First-principles data

formula & symmetry & case & method & calculated band gap [eV] & experiment \\
\hline
Ga4NAs2Sb & I-42m & pressure: 0.5 GPa & B1WC & 1.25 & - \\
stannite-type Cu2HgSnSe4 & - & +1.5% [110] uniaxial strain, lateral dimensions fixed & HSE06 hybrid DFT & 0.28 & unstrained Cu2HgSnSe4 (tetragonal, I-42m): band gap = 0.17 eV \\
Hf2N2Te & Immm & - & r2SCAN meta-GGA & 1.07 & - \\
Al5P3Sb2 & Imm2 & - & HISS & 1.15 & - \\
TiIr & Cmmm & -1.5% biaxial strain in the (001) plane & PBEsol+DMFT & 0.00 & unstrained TiIr (phase not stated): band gap = 0 eV (a metal, no gap) \\
Li2SiS3 & Cmc21 & pressure: 8 GPa & GW (G0W0 from HSE06) & 5.07 & - \\
V3Mo3Ge2Si & P-62m & - & HSE12s & 0.00 & - \\
Cu2AlS3 & Cm & - & r2SCAN meta-GGA & 0.00 & - \\
TiNbMoCo & F-43m & - & HSE06 hybrid DFT & 0.00 & - \\
Ta2O5 & Pmmn & - & TASK & 3.42 & Ta2O5 (phase not stated): band gap = 4.2 eV (300 K) \\
ZrPb2S5Se & P3m1 & lattice fixed to that of ZrSn2S5Se & HSE06+D3(BJ) & 0.39 & - \\
Ti2TaGe6 & C222 & - & AM05 & 0.00 & - \\
CrNi2 & P63/mmc & lattice fixed to that of CrRh2 & DFT-LDA & 0.00 & - \\
ScRuPtSn & I-4m2 & - & r2SCAN+rVV10 & 0.00 & - \\
Cs4AuCuAs2 & C2/m & - & HSE06 hybrid DFT & 1.60 & - \\
PtNi2Si4 & R-3m & pressure: 9 GPa & HSEsol & 0.00 & - \\